compound  symmetry  case  functional  result
rhodium silicide(001)  P2_1/c, #14  5.1 Å film  DFT (PBE)  work function Φ 4.57 eV
ordered Hf0.5Zr0.5O2(010)  Pc, #7  10.1 Å film  HSE06@PBE  calculated band gap 5.26 eV